crystal & space group & system & theory & result \\
\hline
SrAl$_{2}$SiSn & P3m1 & - & GGA-PBEsol & wavenumber of the lowest-lying optical phonon at the Brillouin zone centre (negative if imaginary) 63.74 1/cm; phonon-induced electrical resistivity parallel to the basal plane at 300 K 47.58 uOhm cm; phonon resistivity ρ$_{ph}$ parallel to c at T = 300 K 219.9 uOhm cm; electron-phonon coupling parameter 0.368; electron mean free path at 300 K 6.648 nm \\
Sr$_{3}$VBiO$_{8}$ & R3m & - & HSE & wavenumber of the lowest-lying optical phonon at the Brillouin zone centre (negative if imaginary) -165.5 1/cm \\
La$_{2}$MnCoSi$_{6}$ & Amm2 & biaxially strained by -0.75% in the (001) plane & MACE-MPA-0 (machine-learned potential) & wavenumber of the lowest-lying optical phonon at the Brillouin zone centre (negative if imaginary) 94.38 1/cm \\
Mg$_{2}$CdSe$_{2}$Te & Cmc2$_{1}$ & -3% [100] uniaxial strain, lateral dimensions fixed & GGA-PBEsol & wavenumber of the lowest-lying optical phonon at the Brillouin zone centre (negative if imaginary) 33.49 1/cm; average electronic part of the relative permittivity 5.870; polarization-averaged long-wavelength refractive index 2.423 \\
TiCr$_{2}$SiC$_{4}$ & P3m1 & - & MACE-MPA-0 (machine-learned potential) & wavenumber of the lowest-lying optical phonon at the Brillouin zone centre (negative if imaginary) 124.8 1/cm \\
Pd2CuAl3 & P-3m1 & - & MACE-MPA-0 (machine-learned potential) & wavenumber of the lowest-lying optical phonon at the Brillouin zone centre (negative if imaginary) 79.12 1/cm \\
YSc$_{2}$InN$_{4}$ & Pmmm & - & r²SCAN & wavenumber of the lowest-lying optical phonon at the Brillouin zone centre (negative if imaginary) 125.7 1/cm \\
V2Rh3 & Immm & at 12 GPa & HSE & wavenumber of the lowest-lying optical phonon at the Brillouin zone centre (negative if imaginary) 108.0 1/cm \\